third transition state in the aqueous cleavage of the Si-Si bond of SiH(OH)-Si on an edge of a ten-atom cage cut from silicon and capped with H, as on a (100) face (a cluster model of silicon) by OH⁻, 3 further explicit waters, etchant at 1 mol/L, associative path; at this point: H transfer by ωB97M-V/SMD//B3LYP-D4 → intrinsic atomic orbital charge on the central Si 1.25 e, intrinsic atomic orbital charge on the leaving Si -0.16 e
the third intermediate in the aqueous cleavage of the Si-C bond of Si(CH2SiH3)2(OH)-CH2SiH3 (a cluster model of SiC or SiCO) by acid hydrolysis with H3O⁺, 3 further explicit waters, etchant at 1 mol/L, dissociative path; at this point: with the bond broken and nothing in its place by ωB97M-V/SMD//B3LYP-D4 → intrinsic atomic orbital charge on the central Si 1.64 e, intrinsic atomic orbital charge on the leaving C -0.89 e
third transition state in the aqueous cleavage of the Si-Ge bond of Si(OSiH3)(GeH3)2-GeH3 (a cluster model of SiGe under its native oxide) by OH⁻, 3 further explicit waters, etchant at 1 mol/L, associative path; at this point: H transfer by ωB97M-V/SMD//B3LYP-D4 → intrinsic atomic orbital charge on the central Si 1.12 e, intrinsic atomic orbital charge on the leaving Ge -0.12 e
second intermediate in the aqueous cleavage of the Si-Si bond of Si(OH)3-SiH3 (a cluster model of silicon) by water, 3 further explicit waters, in pure water, associative path; at this point: with the bond broken and a new group on the center by ωB97M-V/SMD//B3LYP-D4 → intrinsic atomic orbital charge on the central Si 1.96 e, intrinsic atomic orbital charge on the leaving Si -0.22 e
the second intermediate in the aqueous cleavage of the Si-Si bond of SiH2(OH)-SiH(SiH3)2 (a cluster model of silicon) by HF2⁻, 3 further explicit waters, etchant at 1 mol/L, associative path; at this point: with the bond broken and a new group on the center by ωB97M-V/SMD//B3LYP-D4 → intrinsic atomic orbital charge on the central Si 1.44 e, intrinsic atomic orbital charge on the leaving Si -0.43 e, Si-F Wiberg bond order (new bond) 0.60
third transition state in the aqueous cleavage of the Si-Ge bond of Si(OSiH3)(GeH3)2-GeH3 (a cluster model of SiGe under its native oxide) by F⁻, 3 further explicit waters, etchant at 1 mol/L, associative path; at this point: Si-O forms and H transfer by ωB97M-V/SMD//B3LYP-D4 → intrinsic atomic orbital charge on the central Si 1.18 e, intrinsic atomic orbital charge on the leaving Ge -0.16 e, Si-O Wiberg bond order (forming bond) 0.41
second intermediate in the aqueous cleavage of the Si-Si bond of SiHF-Si on an edge of a ten-atom cage cut from silicon and capped with H, as on a (100) face (a cluster model of silicon) by water, 3 further explicit waters, in pure water, associative path; at this point: with the bond broken and a new group on the center by ωB97M-V/SMD//B3LYP-D4 → intrinsic atomic orbital charge on the central Si 1.30 e, intrinsic atomic orbital charge on the leaving Si -0.38 e, Si-O Wiberg bond order (new bond) 0.77
second transition state in the aqueous cleavage of the Si-Si bond of SiH2-SiH2 in the ring SiH2(SiH2)3 (a cluster model of amorphous silicon) by OH⁻, 3 further explicit waters, etchant at 1 mol/L, direct path with no adduct; at this point: H transfer by ωB97M-V/SMD//B3LYP-D4 → intrinsic atomic orbital charge on the central Si 0.84 e, intrinsic atomic orbital charge on the leaving Si -0.10 e